First-principles data

Q: What does r2SCAN give for RuCu$_{4}$Ni$_{4}$ (space group I4/mmm)?
A: The lattice constant a is 7.497 Å, the lattice constant c is 3.645 Å, the density is 9.564 g/cm³ and the mean distance to the nearest neighbour is 2.467 Å.

Task: estimate the M06-HF result for Zr$_{3}$Sn$_{2}$S$_{3}$Se$_{7}$ (space group P3m1).
Answer: calculated smallest direct gap 6.179 eV

Q: What does LDA give for Fe2NiPt (space group P4/mmm)?
A: The net magnetic moment is 1.54 μB/atom.

Task: estimate the r2SCAN+SOC result for MnS$_{6}$F$_{2}$ (space group C2/m) (ε$_{biax}$ = -3.6% in the (010) plane, all other strains zero).
Answer: largest spin moment on one atom 4.523 μB and largest orbital moment on one atom, in size 0.000 μB